Compound & Symmetry & Theory & Remark & E$_f$ [eV/atom] & measured \\
\hline
Rb3KI4 & Cmmm & DFT-LDA & - & -2.01 & - \\
Ag$_2$BaPb$_2$ & I4/mmm, No. 139 & r²SCAN & - & -0.34 & - \\
Ta2WSnSe8 & P3m1 & DFT-LDA & doubtful: it includes the strain energy of another functional's geometry & -0.52 & - \\
Si$_{11}$Sn & P3m1, No. 156 & optB88-vdW & doubtful: it includes the strain energy of another functional's geometry & 0.08 & - \\
HfW2N2 & Immm & GGA-PBEsol & - & -0.67 & - \\
KZnSb & P4/nmm & PET-OMAD-S (machine-learned potential) & - & -0.35 & - \\
TiRhSn & P63/mmc & HSE & - & -0.75 & - \\
F$_2$N$_2$Zn & C2/m, No. 12 & r2SCAN+D3(BJ) & - & -1.49 & - \\
TiPtZn & P4/nmm & PET-MAD-S 1.6 (machine-learned potential) & - & -0.62 & - \\
RhRuSi$_2$Sr & I-4m2, No. 119 & AM05 & - & -0.81 & - \\
Fe$_2$Mn & Cmcm, No. 63 & DFT-LDA & doubtful: it includes the strain energy of another functional's geometry & -0.17 & - \\
rhombohedral F$_3$Fe & - & GGA-PBEsol & not the ground state & -2.08 & formation enthalpy -1042 kJ/mol (trigonal) \\